Calculated properties

tetragonal V2Co9Ni (P4/mmm) was studied in r²SCAN, where its optical dielectric constant (real part, 633 nm) equals -9.6 and its Im(ε) at 633 nm equals 34.